[r²SCAN] amorphous form of InGaZnO₄, Ga atom (bonded to 4 O; 3.77 Å from the defect) at an O vacancy holding one H (charge -1; as H on metal; the missing O was bonded to 1 In, 1 Ga and 2 Zn; nearest metals Zn at 1.9 Å, Zn at 2.1 Å, In at 2.7 Å, Ga at 2.7 Å and Zn at 3.1 Å) (remark: such values missed their lab check; a learned potential made the glass; metals trap two of the electrons, and in HSE06 such forms are almost never as stable as charge +1): ⁷¹Ga NMR quadrupolar coupling parameter C_Q = 27.4 MHz, asymmetry parameter of the nuclear quadrupole interaction = 0.21
[r2SCAN ΔSCF on r2SCAN+rVV10 geometries] AlN(101̄0) (clean surface), C atom (in C2H6N; bonded to 3 H and N; one of 2 alike) of reacted SiMe2(NMe2)2 (split into C4H12NSi (on Al and N) and C2H6N (on Al)), adsorbed at an areal density of 1.08/nm² (remark: not checked against measurements; other products may be lower): C 1s binding energy shift relative to C bonded to 3 H and one N in gas-phase SiMe2(NMe2)2 = -0.83 eV, C 1s core-level shift in the initial-state approximation, referenced to C bonded to 3 H and N in gaseous Me2Si(NMe2)2 = 0.51 eV, final-state contribution to the C 1s binding-energy shift relative to C bonded to 3 H and N in gas-phase SiMe2(NMe2)2 = -1.34 eV
[r2SCAN on r2SCAN+rVV10 geometries] unsupported 8-cation-layer HfO₂ (1̄11) slab cleaved from the monoclinic P21/c phase, clean surface (remark: not checked against measurements): γ_surf (mean of both faces) = 1.3 J/m2, E_rel (reference: bulk monoclinic P21/c) = 214.2 meV per cation, unsigned vacuum potential jump ΔV_vac between opposite faces = 0.00 eV
[PBEsol] zinc-blende GeSi, O at an interstitial site, ordered structure, neutral charge state (remark: from a small supercell, whose images affect the defect strongly; rough, as an atom is too loosely held to be harmonic): minimum principal value of the onsite force-constant tensor Φii of the oxygen atom = 0.7 eV/Å², on-site IFC of O (intermediate axis) = 4.3 eV/Å², largest eigenvalue of the on-site force-constant matrix of O = 46.9 eV/Å²
[r2SCAN+rVV10//rev-vdW-DF2] CH₂NCH_ads → CH₂NC_ads + H_ads on silicon-terminated NiSi₂(111) (remark: the same calculation in rev-vdW-DF2 missed its lab check; the surface itself rearranges): activation energy (Ea) relative to the adsorbed reactant state = 1.28 eV
[r²SCAN] ZrO2 (P42/nmc), interstitial Cl (remark: this charge state isn't settled): d_min(Cl–O), q = +5 = 1.52 Å, d_min(Cl–O), q = +3 = 1.70 Å, d_min(Cl–Zr), q = -1 = 2.45 Å
[a collision-limit estimate on ωB97M-V//PBE0-D3(BJ)] gas-phase reaction Si(NMe2)3(OMe) → Si(NMe2)2(OMe) + NMe2 (remark: not checked against measurements): log10 of the upper limit to the high-pressure-limit rate constant (s⁻¹) at 200 °C = -26.5, log10 of the upper limit to the high-pressure-limit rate constant (s⁻¹) at 300 °C = -18.3, log10 of the upper limit to the high-pressure-limit rate constant (s⁻¹) at 400 °C = -12.6
[HSE06 ΔSCF] amorphous SiO₂ on an amorphous InGaZnO₄ substrate, Zn atom (bonded to 5 O at 1.98 to 2.30 Å; 2.7 Å from the defect's centre; 0.2 Å into the amorphous InGaZnO4 from the interface) at an O vacancy with added F (charge +1; 2.1 Å into the amorphous SiO2 from the interface) in a stack (remark: atoms' shifts narrowly missed their lab check; one small model of the interface; includes a wider rearrangement of the stack; atoms move off their sites): core-level shift (CLS) of Zn 2p from its mean binding energy inside the pristine (defect-free) amorphous InGaZnO₄ = 0.59 eV
[r²SCAN] amorphous In-Ga-Zn oxide (In:Ga:Zn = 3:2:1), In atom (neighbours O at 2.03, 2.12, 2.13, 2.18 and 2.29 Å; nearest metal Ga at 3.13 Å; 4.57 Å from the defect) at an O vacancy holding one H (charge 0; as H on metal; the missing O was bonded to 2 In and 1 Ga; nearest metals Ga at 1.9 Å, In at 2.0 Å, In at 2.3 Å, Ga at 3.3 Å and Zn at 3.4 Å) (remark: not checked against measurements; a learned potential made the glass; it may ionize in a larger cell; this method's Ga and In couplings were 30 to 70% too small in two measured radicals; the isotropic part lacks core polarization; this form is never the stable one in HSE06): A_iso(¹¹⁵In) = 109 MHz, smallest-magnitude principal value of the ¹¹⁵In hyperfine tensor = 106 MHz, principal hyperfine parameter Aii of ¹¹⁵In (second largest in magnitude) = 106 MHz, ¹¹⁵In HFCC (largest-magnitude principal component) = 115 MHz
[B2GP-PLYP-D3(BJ)//ωB97X-D3(BJ)] gaseous RhOI, name: iodooxorhodium (remark: not checked against measurements; probably a little low, as the bonds to iodine come out too short): anion VDE = 3.28 eV
[r2SCAN+rVV10//rev-vdW-DF2] NH₃/HfSi(210) (Si termination, lattice parameters b < c < a) (remark: the same calculation in rev-vdW-DF2 missed its lab check): adsorption energy E_ads (negative = bound) = -1.43 eV
[rev-vdW-DF2] AlCp adsorbed on Al-terminated Al3Ti(110) (remark: this method missed its lab check on binding energies): free energy of adsorption with harmonic vibrational contributions at 200 °C and 10 Pa = -0.71 eV, free energy of adsorption with harmonic vibrational contributions at 300 °C and 10 Pa = -0.47 eV, free energy of adsorption with harmonic vibrational contributions at 400 °C and 10 Pa = -0.24 eV
[rev-vdW-DF2//r2SCAN+rVV10] clean (0001) facet of Ru, reaction Ru(EtCp)(NC4H4) → C11H12NRu* + H* (by C-H scission; Ru(EtCp)(NC4H4) = (ethylcyclopentadienyl)(pyrrolyl)ruthenium) at a full inhibitor layer of bis(dimethylamino)dimethylsilane (bound by SiMe2(NMe2)2 → SiC6H17N2* + ½ H2; 1.9 per nm²), surface cell area 1.57 nm² (remark: not checked against measurements; an unconfirmed saddle): transition-state energy referenced to the reactants at infinite separation = 0.88 eV, transition-state energy relative to the adsorbed state = 1.52 eV, ETS(inhibited) − ETS(uninhibited), each at its best site = 3.95 eV
[HSE06] CaPd2Al3 (P6/mmm), r2SCAN structure: ρ₀λ product along a (constant mean free path approximation) = 22.3 ×10⁻¹⁶ Ω m², resistivity–mean free path product for transport along c, constant-λ approximation = 13.6 ×10⁻¹⁶ Ω m², ρ×λ figure of merit (constant mean free path, from the isotropic average of the conductivity tensor) = 18.4 ×10⁻¹⁶ Ω m²
[PBE0-D3(BJ)/SMD//B3LYP-D4] the aqueous cleavage of the Si-O bond of Si(NH2)3-OSiH3 (a cluster model of silicon oxynitride) by HF, 3 further explicit waters, etchant at 1 mol/L, associative path (remark: this method missed its lab check; probably overstates the barrier, as another protonated group would leave first): Gibbs free energy barrier at 25 °C (largest rise from the reactants or any preceding minimum, including off-path minima) = 75.2 kJ mol⁻¹, log10 of the reaction rate per bond in 1/s from the Eyring equation at 25 °C with 1 M etchant = -0.4
[scalar-relativistic r2SCAN] two-atom system of uncharged V and Ta in free space, energetically lowest electronic state obtained: energy gap between the two lowest electronic configurations found at 1.6 Å = 0.48 eV, energy gap between the two lowest electronic configurations found at 1.8 Å = 0.31 eV, energy gap between the two lowest electronic configurations found at 2 Å = 0.17 eV
[r2SCAN-D4//ωB97X-D3(BJ)] Br⁺ fragment ion production via e⁻ + SiF₂ClBr → SiF₂Cl + Br⁺ + 2e⁻ in the gas phase (remark: not checked against measurements): reaction threshold energy from thermochemistry at 0 K = 15.88 eV
[r2SCAN+rVV10] amorphous SiO2 with 4.1 OH per nm², band of the antisymmetric C-H stretch of CH3 bonded to Si (4 modes per cell) at the reacting site after the step O-H* + O-SiMe2(NMe2)* → (O)2SiMe2* + HNMe2 (earlier: SiMe2(NMe2)2 binds at O-H and loses NMe2 as HNMe2), 1.5 nm² cell (remark: such values missed their lab check in r2SCAN+rVV10; one small patch, and a learned potential made the glass; the product may have lower forms): min. harmonic freq. in the band = 3104 cm^-1, ω_harm (highest mode of the band) = 3132 cm^-1
[RPBE ΔSCF on r2SCAN+rVV10 geometries] clean c-TaN(100) with a distorted structure, surface Ta atom (bonded to 5 N, and to N of the adsorbate; 0.5 Å below the adsorbate-free surface's top heavy atom) beside reacted SiMe3(NMe2) (split into C3H9Si (on N) and C2H6N (on Ta)), adsorbed at an areal density of 0.65/nm² (remark: its lab check passed, but had no case like this; the thin slab distorts; the surface is metastable, as it has a lower form; the slab is probably too thin, so it may be 0.4 eV off; its calibration, in a metal, may not carry over; other products may be lower): Ta 4f7/2 XPS peak position on a Fermi-referenced binding-energy scale calibrated with one measured line = 23.72 eV
[r2SCAN+rVV10] single Na adatom on freestanding graphene with a six-atom vacancy where one complete ring is removed (remark: this method missed its lab check): maximum binding energy over all sites, relative to the free atom (positive = bound) = 3.13 eV, formation energy at the most stable site, referenced to bulk Na = -2.00 eV, energy change from an adatom on the pristine sheet to the most stable site = -2.21 eV
[B3LYP-D4/C-PCM with no outer waters] Hg(NO₃)(H₂O)₅⁺ (aq), octahedral, singlet, ligand bound by 1 O; ligand, in any protonation state: nitrate: Hg–O(ligand) bond length = 2.511 Å, shortest Hg–Ow bond distance = 2.352 Å, greatest mercury–oxygen bond length to an aqua ligand = 2.424 Å
[HSE06-D3(BJ)//r2SCAN+rVV10] SrF₂ (111) surface, reaction Sr(CH3)* + F* + CH4(g) → Sr(CH3)2* + HF(g) at a top Sr atom (originally bonded to 7 F), 1.29 nm² supercell (remark: not checked against measurements): reaction energy of the ligand's uptake = 3.07 eV
[B2GP-PLYP-D3(BJ)//ωB97X-D3(BJ)] electron-impact ion-pair formation from gas-phase HfCl₂(NH₂) yielding HfCl₂⁺ and NH₂⁻ (remark: not checked against measurements): reaction threshold energy from thermochemistry at 0 K = 11.39 eV
[RPBE on rescaled r2SCAN geometries] RhSi (P213), free-standing 1.08 nm thick (111) film, 16 atomic layers, unlike faces with the top one Rh-terminated and cut 0.81 Å above the next Si layer, 300 K, current along [10-1] (remark: not checked against measurements): G_ball/W = 2.86 G₀/nm, Sharvin conductance per unit cross section GSh/A = 0.203 ×10¹⁵ S/m², ratio of ballistic conductance per cross-sectional area to that of the bulk = 1.95, CRTA conductivity divided by the bulk value at identical τ = 0.937
[PBEsol] Yb-substituted wurtzite GaN (4.17% cation-site substitution), zero external stress, single Ga₄₆Yb₂N₄₈ SQS cell, concerted ferroelectric switching via layered hexagonal geometry (remark: not checked against measurements): ferroelectric switching barrier = 431.8 meV per formula unit, ΔE(reversed − initial), same dopant site occupancy = 0.0 meV per formula unit, Psp (half the switching charge along c) = 131.2 μC cm⁻²
[CCSD(T)//ωB97X-D3(BJ)] the gas-phase dissociative electron attachment e⁻ + SiH2(OEt)2 → SiH2(OEt) + OEt⁻ (remark: not checked against measurements): reaction threshold energy from thermochemistry at 0 K = 3.45 eV
[HSE06] Si-I, Zn–vacancy pair, charge -2, spin 1, about C3v symmetry, nucleus: Si with 4 Si at 2.36 to 2.37 Å, 3.99 Å from the atom with the most spin, mean of 3 alike (remark: the isotropic part lacks core polarization): eigenvalue of A(²⁹Si) closest to zero = -8.87 MHz, ²⁹Si principal hyperfine coupling constant (intermediate in magnitude) = -9.15 MHz, ²⁹Si HF tensor principal value Aii (largest in magnitude) = -13.6 MHz
[PBEsol] Heusler LiNi₂Sn (remark: not checked against measurements; the lattice has imaginary phonons at 295 K in one or more functionals): ballistic conductance per unit area across the (001) plane = 1.02 ×10¹⁵ S/m², ballistic conductance per unit area across the (110) plane = 1.04 ×10¹⁵ S/m², ballistic conductance per unit area across the (111) plane = 1.06 ×10¹⁵ S/m², orientation-averaged ballistic conductance per unit area = 1.04 ×10¹⁵ S/m²
[optB88-vdW//r2SCAN+rVV10] non-crystalline Al₂O₃ with 7.2 surface OH groups per square nanometer, reaction [C5H9O2]* + MoO2Cl2 → Cl* + [C5H9O2]MoO2Cl* at a full inhibitor layer of pivalic acid (bound by tBuCOOH + OH* → C5H9O2* + H2O; 3.6 per nm²), surface cell area 1.11 nm² (remark: not checked against measurements; one patch of a glass that a learned potential made; the slab has a lower form): reaction energy from the separated reactants to the adsorbed products = 0.70 eV
[PBEsol ΔSCF on r2SCAN+rVV10 geometries] bare Co(0001), surface Co atom (bonded to 9 Co, and to Mo of the adsorbate; 0.2 Å below the adsorbate-free surface's top heavy atom) beside the adsorbed product of the step MoF6 → MoF5* + F*, coverage 1.19 per nm² (remark: its lab check passed, but had no case like this; its calibration, in a metal, may not carry over; the product may have lower forms; about the mean of a spin-split line): Co 2p3/2 XPS peak position on a Fermi-referenced binding-energy scale calibrated with one measured line = 778.23 eV
[PBEsol ΔSCF on r2SCAN+rVV10 geometries] NiAl(110) (clean surface), C atom (bonded to 3 H and S) of intact adsorbed MeSH, adsorbed at an areal density of 1.08/nm² (remark: not checked against measurements): core-level C 1s binding-energy shift (relative to C bonded to 3 H and S in gaseous MeSH, after adding the adsorbate-free surface's work function) = -1.58 eV
[RPBE on rescaled rev-vdW-DF2 geometries] subsurface H interstitial in Al(111), 2.0 hydrogen atoms per nm², in the most stable of the sites lying 2.15 to 4.3 Å under the surface (remark: the same calculation in rev-vdW-DF2 missed its lab check on pure metals): dissociative absorption energy of gaseous H₂ per H atom (negative for exothermic uptake) = 0.76 eV, energy relative to adsorbed H = 0.40 eV